1. AlB6N7 (C2), neutral H in an interstitial position (H_i), supercell size: 56 atoms: r²SCAN+D3(BJ) (remark: doubtful: the cell isn't fully relaxed) total spin magnetic moment of the cell 1 μ_B, largest local spin magnetic moment μ_spin 0.172 μ_B
2. Al4Ni2Co(0001) (R-3m), t_film = 12.9 Å: DFT-PBEsol surface energy 1.76 J m-2
3. spinel V2FeO4: DFT-PBEsol electronic density of states near the Fermi level (within about 0.4 eV) 0.795 states/eV per atom, largest local spin magnetic moment μ_spin 3.125 μ_B
4. Au3SrBa2O6 (C2/m): DFT-HSE06 average volume per atom 22.2 Å^3/atom